Relaxed structures from a DFT study of GaEt3 adsorbed on 4H-SiC(0001), with one H on each top Si atom

They can include metastable forms and reference structures, such as a clean host or a free molecule. Learned potentials proposed many of the starting structures, and made any amorphous part.

A slab (C54GaH39Si48), relaxed in r2SCAN+rVV10 with the first 36 atoms held:
142
Lattice="10.6518 0 0 -5.3259 9.2248 0 0 0 32" pbc="T T F"
H 0 0 5
H 5.326 0 5
H 2.663 1.537 5
H 7.989 1.537 5
H 0 3.075 5
H 5.326 3.075 5
H -2.663 4.612 5
H 2.663 4.612 5
H 0 6.15 5
H 5.326 6.15 5
H -2.663 7.687 5
H 2.663 7.687 5
C 0 0 6.098
C 5.326 0 6.098
C 2.663 1.537 6.098
C 7.989 1.537 6.098
C 0 3.075 6.098
C 5.326 3.075 6.098
C -2.663 4.612 6.098
C 2.663 4.612 6.098
C 0 6.15 6.098
C 5.326 6.15 6.098
C -2.663 7.687 6.098
C 2.663 7.687 6.098
Si 3.551 0 6.729
Si 8.877 0 6.729
Si 0.888 1.537 6.729
Si 6.213 1.537 6.729
Si -1.775 3.075 6.729
Si 3.551 3.075 6.729
Si 0.888 4.612 6.729
Si 6.213 4.612 6.729
Si -1.775 6.15 6.729
Si 3.551 6.15 6.729
Si -4.438 7.687 6.729
Si 0.888 7.687 6.729
C 3.551 0 8.617
C 8.877 0 8.617
C 0.888 1.537 8.617
C 6.214 1.537 8.617
C -1.775 3.075 8.617
C 3.551 3.075 8.617
C 0.888 4.612 8.617
C 6.214 4.612 8.617
C -1.775 6.15 8.617
C 3.551 6.15 8.617
C -4.438 7.687 8.617
C 0.888 7.687 8.617
Si 0 0 9.246
Si 5.326 0 9.246
Si 2.663 1.537 9.246
Si 7.989 1.537 9.245
Si 0 3.075 9.246
Si 5.326 3.075 9.246
Si -2.663 4.612 9.246
Si 2.663 4.612 9.246
Si 0 6.149 9.246
Si 5.326 6.15 9.246
Si -2.663 7.687 9.245
Si 2.663 7.687 9.246
C 0 0 11.13
C 5.326 0 11.13
C 2.663 1.538 11.128
C 7.989 1.537 11.129
C 0 3.074 11.13
C 5.326 3.075 11.13
C -2.663 4.612 11.13
C 2.663 4.612 11.129
C 0 6.149 11.128
C 5.326 6.15 11.128
C -2.663 7.687 11.128
C 2.663 7.687 11.13
Si 1.776 0 11.763
Si 7.101 0 11.763
Si -0.887 1.537 11.763
Si 4.438 1.538 11.764
Si 1.776 3.075 11.764
Si 7.102 3.075 11.763
Si -0.887 4.612 11.764
Si 4.438 4.613 11.764
Si 1.775 6.149 11.764
Si -3.551 6.15 11.763
Si -0.888 7.686 11.763
Si 4.438 7.686 11.764
C 1.777 0 13.654
C 7.101 0 13.657
C -0.888 1.537 13.657
C 4.438 1.538 13.655
C 1.776 3.075 13.656
C 7.102 3.075 13.657
C -0.887 4.612 13.655
C 4.438 4.612 13.656
C 1.775 6.149 13.656
C -3.551 6.151 13.654
C -0.888 7.686 13.654
C 4.438 7.686 13.655
Si 2.663 1.537 14.275
Si 7.989 1.537 14.266
Si 0.001 3.075 14.272
Si 5.325 3.075 14.272
Si -2.662 4.615 14.271
Si 2.663 4.612 14.275
Si 5.327 6.15 14.275
Si 0 6.15 14.275
Si -2.663 7.687 14.274
Si 2.663 7.686 14.272
Si -5.323 9.222 14.271
Si -0.003 9.223 14.271
H 2.662 1.536 15.765
H 7.989 1.537 15.768
H 0.001 3.07 15.762
H 5.328 3.077 15.762
H -2.663 4.622 15.758
H 2.663 4.612 15.765
H 5.328 6.15 15.765
H -0.001 6.152 15.765
H -2.663 7.687 15.764
H 2.659 7.687 15.762
H -5.317 9.219 15.758
H -0.009 9.22 15.757
H 4.936 1.581 17.598
H -1.101 4.149 17.603
H 4.143 8.092 17.601
H -0.255 1.266 17.654
H 7.009 3.756 17.654
H 1.22 8.799 17.653
Ga 7.984 1.532 18.411
H 4.259 0.228 18.496
C 6.454 0.285 18.482
C 9.829 0.831 18.484
C 5.079 0.954 18.481
C 7.669 3.48 18.485
C -1.716 4.336 18.487
H -1.935 5.409 18.505
H 5.65 8.184 18.504
C 4.612 8.531 18.485
H 4.952 1.604 19.35
H -0.359 1.249 19.386
H 7.074 3.673 19.386
H -1.09 4.118 19.355
H 4.109 8.096 19.353
H 1.256 8.899 19.385

A slab (C54GaH39Si48), relaxed in r2SCAN+rVV10 with the first 36 atoms held:
142
Lattice="10.6518 0 0 -5.3259 9.2248 0 0 0 32" pbc="T T F"
H 0 0 5
H 5.326 0 5
H 2.663 1.537 5
H 7.989 1.537 5
H 0 3.075 5
H 5.326 3.075 5
H -2.663 4.612 5
H 2.663 4.612 5
H 0 6.15 5
H 5.326 6.15 5
H -2.663 7.687 5
H 2.663 7.687 5
C 0 0 6.098
C 5.326 0 6.098
C 2.663 1.537 6.098
C 7.989 1.537 6.098
C 0 3.075 6.098
C 5.326 3.075 6.098
C -2.663 4.612 6.098
C 2.663 4.612 6.098
C 0 6.15 6.098
C 5.326 6.15 6.098
C -2.663 7.687 6.098
C 2.663 7.687 6.098
Si 3.551 0 6.729
Si 8.877 0 6.729
Si 0.888 1.537 6.729
Si 6.213 1.537 6.729
Si -1.775 3.075 6.729
Si 3.551 3.075 6.729
Si 0.888 4.612 6.729
Si 6.213 4.612 6.729
Si -1.775 6.15 6.729
Si 3.551 6.15 6.729
Si -4.438 7.687 6.729
Si 0.888 7.687 6.729
C 3.551 0 8.617
C 8.877 0 8.617
C 0.888 1.537 8.617
C 6.214 1.537 8.617
C -1.775 3.075 8.617
C 3.551 3.075 8.617
C 0.888 4.612 8.617
C 6.213 4.612 8.617
C -1.775 6.15 8.617
C 3.551 6.15 8.617
C -4.438 7.687 8.617
C 0.888 7.687 8.617
Si 0 0 9.246
Si 5.326 0 9.246
Si 2.663 1.537 9.246
Si 7.989 1.538 9.246
Si 0 3.075 9.246
Si 5.326 3.075 9.246
Si -2.663 4.612 9.246
Si 2.663 4.612 9.246
Si 0 6.15 9.245
Si 5.326 6.15 9.246
Si -2.663 7.687 9.246
Si 2.663 7.687 9.246
C 0 0 11.13
C 5.326 0 11.13
C 2.663 1.537 11.13
C 7.989 1.538 11.13
C 0 3.075 11.128
C 5.326 3.075 11.13
C -2.663 4.612 11.129
C 2.663 4.613 11.13
C 0 6.15 11.128
C 5.326 6.15 11.13
C -2.663 7.688 11.129
C 2.664 7.687 11.129
Si 1.776 0 11.765
Si 7.102 0 11.763
Si -0.887 1.538 11.765
Si 4.439 1.538 11.764
Si 1.775 3.075 11.763
Si 7.101 3.075 11.764
Si -0.887 4.612 11.763
Si 4.439 4.612 11.764
Si -3.55 6.15 11.763
Si 1.775 6.151 11.763
Si -0.888 7.687 11.763
Si 4.438 7.688 11.765
C 1.776 0 13.657
C 7.102 -0.001 13.654
C -0.887 1.538 13.657
C 4.439 1.538 13.659
C 1.775 3.075 13.654
C 7.101 3.075 13.658
C -0.886 4.612 13.654
C 4.439 4.612 13.658
C -3.55 6.151 13.654
C 1.775 6.151 13.654
C -0.888 7.686 13.654
C 4.438 7.687 13.657
Si 0 0 14.276
Si 2.661 1.539 14.272
Si 7.989 1.535 14.272
Si 0 3.076 14.275
Si 5.326 3.075 14.267
Si -2.66 4.615 14.271
Si 2.66 4.613 14.271
Si 0 6.15 14.274
Si 5.328 6.151 14.272
Si -2.662 7.687 14.275
Si 2.663 7.687 14.275
Si 0.001 9.222 14.271
H 0 0 15.766
H 2.659 1.545 15.762
H 7.986 1.532 15.762
H 0.002 3.078 15.765
H 5.326 3.076 15.769
H -2.656 4.619 15.758
H 2.654 4.615 15.758
H 0 6.15 15.765
H 5.334 6.15 15.762
H -2.662 7.684 15.765
H 2.66 7.688 15.765
H 0.003 9.215 15.758
H 3.76 0.494 17.616
H 8.369 3.038 17.617
H 3.852 5.757 17.605
H 6.303 0.878 17.678
H 2.914 3.362 17.688
H 6.77 5.054 17.68
Ga 5.33 3.1 18.442
C 4.372 0.298 18.5
C 5.641 1.151 18.508
C 8.235 3.668 18.5
C 3.486 3.805 18.512
C 6.864 4.343 18.509
H -1.593 4.39 18.508
C 3.381 5.331 18.494
H 2.343 5.68 18.508
H -0.738 8.45 18.511
H 3.744 0.512 19.368
H 6.232 0.952 19.41
H 8.365 3.018 19.369
H 3.023 3.399 19.42
H 6.742 4.954 19.412
H 3.884 5.775 19.357

A slab (C54GaH39Si48), relaxed in r2SCAN+rVV10 with the first 36 atoms held:
142
Lattice="10.6518 0 0 -5.3259 9.2248 0 0 0 32" pbc="T T F"
H 0 0 5
H 5.326 0 5
H 2.663 1.537 5
H 7.989 1.537 5
H 0 3.075 5
H 5.326 3.075 5
H -2.663 4.612 5
H 2.663 4.612 5
H 0 6.15 5
H 5.326 6.15 5
H -2.663 7.687 5
H 2.663 7.687 5
C 0 0 6.098
C 5.326 0 6.098
C 2.663 1.537 6.098
C 7.989 1.537 6.098
C 0 3.075 6.098
C 5.326 3.075 6.098
C -2.663 4.612 6.098
C 2.663 4.612 6.098
C 0 6.15 6.098
C 5.326 6.15 6.098
C -2.663 7.687 6.098
C 2.663 7.687 6.098
Si 3.551 0 6.729
Si 8.877 0 6.729
Si 0.888 1.537 6.729
Si 6.213 1.537 6.729
Si -1.775 3.075 6.729
Si 3.551 3.075 6.729
Si 0.888 4.612 6.729
Si 6.213 4.612 6.729
Si -1.775 6.15 6.729
Si 3.551 6.15 6.729
Si -4.438 7.687 6.729
Si 0.888 7.687 6.729
C 3.551 0 8.617
C 8.877 0 8.617
C 0.888 1.538 8.617
C 6.213 1.537 8.617
C -1.775 3.075 8.617
C 3.551 3.075 8.617
C 0.888 4.612 8.617
C 6.214 4.612 8.617
C -1.775 6.15 8.617
C 3.551 6.15 8.617
C -4.438 7.687 8.617
C 0.888 7.687 8.617
Si 0.001 0 9.245
Si 5.326 0 9.246
Si 2.663 1.537 9.246
Si 7.989 1.538 9.245
Si 0 3.075 9.246
Si 5.326 3.075 9.246
Si -2.663 4.612 9.246
Si 2.663 4.612 9.246
Si 0 6.15 9.247
Si 5.327 6.149 9.246
Si -2.663 7.687 9.247
Si 2.663 7.687 9.245
C 0.001 0 11.129
C 5.325 -0.001 11.129
C 2.663 1.537 11.129
C 7.989 1.538 11.128
C 0 3.076 11.129
C 5.326 3.075 11.129
C -2.663 4.612 11.13
C 2.663 4.613 11.129
C 5.327 6.149 11.129
C 0 6.15 11.13
C -2.663 7.687 11.13
C 2.663 7.687 11.129
Si 1.775 0 11.765
Si 7.101 -0.001 11.761
Si -0.888 1.538 11.761
Si 4.438 1.538 11.763
Si 1.776 3.075 11.763
Si 7.101 3.075 11.765
Si -0.887 4.613 11.765
Si 4.438 4.612 11.764
Si -3.55 6.149 11.766
Si 1.776 6.15 11.765
Si -0.888 7.687 11.766
Si 4.439 7.687 11.761
C 1.775 0 13.659
C -0.888 1.539 13.652
C 4.438 1.538 13.654
C 1.776 3.075 13.654
C 7.101 3.074 13.659
C -0.887 4.613 13.658
C 4.438 4.612 13.655
C -3.55 6.149 13.658
C 1.776 6.15 13.659
C -0.889 7.687 13.658
C 4.44 7.687 13.652
C 1.774 9.224 13.652
Si 5.325 0.001 14.271
Si 10.649 0.001 14.268
Si 2.663 1.538 14.274
Si 7.989 1.534 14.268
Si 0.002 3.075 14.271
Si 5.325 3.075 14.274
Si -2.662 4.611 14.278
Si 2.664 4.612 14.274
Si 5.326 6.148 14.271
Si 0.001 6.151 14.278
Si -2.664 7.687 14.278
Si 2.666 7.689 14.268
H 5.323 0.007 15.761
H 10.631 0.007 15.759
H 2.666 1.541 15.764
H 7.994 1.515 15.759
H 0.007 3.073 15.761
H 5.321 3.075 15.764
H -2.661 4.608 15.768
H 2.665 4.609 15.764
H 5.321 6.145 15.761
H 0.003 6.153 15.768
H -2.667 7.688 15.768
H 2.679 7.702 15.759
H 1.26 0.441 17.691
H -1.107 2.328 17.666
H 6.988 2.444 17.683
H 2.397 6.395 17.7
H 5.207 7.507 17.667
H 1.214 8.666 17.658
Ga 8.87 0.02 18.477
C 8.95 1.993 18.524
C 5.213 8.189 18.526
C 1.796 8.325 18.522
C 7.596 2.7 18.555
H 7.693 3.791 18.569
H 0.871 6.337 18.576
C 1.864 6.799 18.565
H -3.254 8.379 18.575
C -4.15 9.009 18.561
H 1.219 0.427 19.444
H -1.102 2.27 19.401
H 7.015 2.416 19.436
H 5.151 7.53 19.402
H 1.251 8.712 19.393
H 2.395 6.446 19.453
